{"compound": "TaTiSi₂", "space_group": "R3̄m, #166", "system": "(112̄0) surface plane, 7.1 Å film", "method": "BLYP", "electronic DOS in a window of about ±0.2 eV centered on the Fermi energy [states/eV per atom]": 0.782}
{"compound": "Cs2NaCrF6", "space_group": "Fm-3m", "system": "(110) surface, 12.2 Å film", "method": "HSEsol", "net magnetic moment μ [Bohr magnetons per atom]": 0.3}
{"compound": "CdHg3ZnSe5", "space_group": "Imm2", "system": "(100) surface, 8.5 Å film", "method": "SG4", "ionization energy [eV]": 5.3}
{"compound": "Ta₇Ni₆", "space_group": "R3̄m, #166", "method": "HSE06 hybrid DFT", "electronic DOS in a window of about ±0.4 eV centered on the Fermi energy [states/eV per atom]": 0.672}
{"compound": "Au₂Cu₃Zn₃", "space_group": "Pmmm, #47", "system": "substitutional nickel on the copper site (NiCu) (next to 4 Au, 4 Cu and 4 Zn), 1 in 12", "method": "BEEF-vdW", "electronic DOS in a window of about ±0.4 eV centered on the Fermi energy [states/eV per atom]": 0.299}
{"compound": "In₂Ge₂O₇", "space_group": "Fd3̄m, #227", "system": "substitutional gold on the germanium site (AuGe), 1 in 8", "method": "SCAN0", "calculated widest DOS gap near the Fermi level EF [eV]": 3.172, "calculated energy separation between the highest filled and lowest empty states [eV]": 3.172, "net μ_spin per cell [μB]": 1, "maximum atom-resolved spin moment [μB]": 0.391, "experiment": "undoped In2Ge2O7 (C2/m): band gap 4.43 eV"}
{"compound": "MgAg₂SiS₄", "space_group": "Fmm2, #42", "method": "r2SCAN meta-GGA", "effective mass of electrons [m₀]": 0.25}
{"compound": "H₂HgNCl", "space_group": "Pmma, #51", "method": "DD-RSH-CAM", "calculated bandgap [eV]": 5.0}
{"compound": "GaO", "space_group": "Immm, #71", "system": "(010) surface plane, 6.0 Å film", "method": "SCAN+rVV10", "remark": "doubtful: it includes the strain energy of another functional's geometry", "E_surf [J/m²]": 0.8}
{"compound": "Mg₅GaSn", "space_group": "P4/mmm, #123", "system": "neutral gallium antisite on the tin site (GaSn), 28-atom cell", "method": "optB88-vdW", "electronic DOS in a window of about ±0.4 eV centered on the Fermi energy [states/eV per atom]": 0.302}
{"compound": "MoSi₃C₄", "space_group": "Cm, #8", "system": "(010) surface plane, 7.7 Å film", "method": "MS-PBEl", "work function Φ [eV]": 4.4}
{"compound": "In₄SbTe₃", "space_group": "I4/mmm, #139", "system": "(100) surface plane, 6.1 Å film", "method": "DFT-LDA", "work function Φ [eV]": 4.7}
{"compound": "La₃O₈", "space_group": "P3̄1m, #162", "method": "DFT (PBEsol)", "electronic DOS in a window of about ±0.4 eV centered on the Fermi energy [states/eV per atom]": 1.629, "highest Gamma-point phonon wavenumber of the calculated cell [cm^-1]": 412.2}
{"compound": "Ga₃Al₃N₄P₂", "space_group": "P4̄m2, #115", "system": "substitutional carbon on the phosphorus site (CP), 1 in 8", "method": "DFT (PBEsol)", "substitution energy E_sub [eV]": 0.6}
{"compound": "RuGa2", "space_group": "Fddd", "system": "(001) surface, 13.0 Å film", "method": "HSE06 hybrid DFT", "calculated bandgap [eV]": 0.0, "experiment": "bulk RuGa2 (Fddd): band gap 0.42 eV (thermal gap)"}
{"compound": "In₇As₅Sb₂", "space_group": "I4̄m2, #119", "method": "BEEF-vdW", "calculated energy separation between the highest filled and lowest empty states [eV]": 0.000}